DFT results

Calculations on orthorhombic SrCuN (strontium copper nitride) (Pnma) with r2SCAN+rVV10 yield a G-modulus of 38 GPa and an E-modulus of 97 GPa.

With r2SCAN+rVV10, we obtain for orthorhombic Li<sub>2</sub>CdI<sub>4</sub> (lithium cadmium iodide) (Pnma) a G-modulus of 9 GPa and an E-modulus of 22 GPa.

Calculations on BeO (Fm-3m) with DFT-r2SCAN yield a G-modulus of 159 GPa and an E-modulus of 397 GPa. Experimentally, BeO (P63mc) has a shear modulus of 165 GPa (polycrystal, 293 K) and a Young's modulus of 310 GPa (ceramic).

Calculations on trigonal BaNiTeO<sub>6</sub> (P312) with r2SCAN+U yield a G-modulus of 48 GPa and an E-modulus of 124 GPa.

With DFT-r2SCAN, we obtain for hexagonal Y<sub>3</sub>RuAl<sub>3</sub>Si<sub>2</sub> (yttrium ruthenium aluminum silicide) (P-62m) a G-modulus of 74 GPa and an E-modulus of 178 GPa.

With DFT-r2SCAN, we obtain for orthorhombic intermetallic Mn<sub>3</sub>Ru<sub>13</sub> (Amm2) a G-modulus of 153 GPa and an E-modulus of 382 GPa.

Calculations on orthorhombic intermetallic Y<sub>2</sub>CoSn<sub>6</sub> (Cmmm) with DFT-r2SCAN yield a G-modulus of 45 GPa and an E-modulus of 111 GPa.

Calculations on D022 TaNi<sub>3</sub> with DFT-r2SCAN yield a G-modulus of 105 GPa and an E-modulus of 274 GPa.

Calculations on Sn2SeS (Pmn21) with r2SCAN+rVV10 yield a G-modulus of 21 GPa and an E-modulus of 52 GPa.

Calculations on tetragonal Y<sub>4</sub>Al<sub>2</sub>O (yttrium aluminum oxide) (I4/mmm) with DFT-r2SCAN yield a G-modulus of 41 GPa and an E-modulus of 104 GPa.

With DFT-r2SCAN, we obtain for BaAu4Ga4 (P42/nmc) a G-modulus of 15 GPa and an E-modulus of 43 GPa.

Calculations on monoclinic Na<sub>2</sub>Ni<sub>3</sub>O<sub>6</sub> (sodium nickel oxide) (C2/m) with r2SCAN+U yield a G-modulus of 65 GPa and an E-modulus of 165 GPa.